DFT results

Formula  Space group  Case  Theory  Remark  Result
C18H14O2Se2  #2  -  LDA  doubtful  hole mass (harmonic mean over directions) 1.668 m_e
C8H4Cr2Se8P2  #64  -  rVV10  -  hole mass (harmonic mean over directions) 0.849 m_e
CdPb4S5  #139  +2% uniaxial strain along [100], other dimensions held  PBEsol  -  hole mass (harmonic mean over directions) 0.219 m_e; energy relative to the unstrained cell 2.620 meV/atom; uniaxial stress, positive in tension 1.788 GPa
CaAgTeF  #129  -  TASK  doubtful  hole mass (harmonic mean over directions) 0.602 m_e
anti-La2O3-type magnesium nitride  -  +1.5% biaxial strain in the (11-20) plane  optB88-vdW  -  hole mass (harmonic mean over directions) 0.371 m_e
LiAuAl2Se4  #121  -  HSE06  doubtful  hole mass (harmonic mean over directions) 0.819 m_e
SrInGaO4  #74  -  N12  doubtful  hole mass (harmonic mean over directions) 2.567 m_e
BAl6P2As5  Imm2  +0.5% biaxial strain in the (001) plane  PBEsol  -  hole mass (harmonic mean over directions) 0.280 m_e; energy relative to the unstrained cell 0.393 meV/atom; mean in-plane stress, positive in tension 0.614 GPa
delafossite ScCuO2  #166  +3% biaxial strain in the (0001) plane  r2SCAN-L  doubtful  hole mass (harmonic mean over directions) 1.056 m_e
C6H5AsO3  P21/m  at 1 GPa  LDA  doubtful  hole mass (harmonic mean over directions) 2.991 m_e
sulfur dioxide  #41  at 2 GPa  TM  -  hole mass (harmonic mean over directions) 1.737 m_e
xenon  #194  -  r2SCAN+D4  -  hole mass (harmonic mean over directions) 1.712 m_e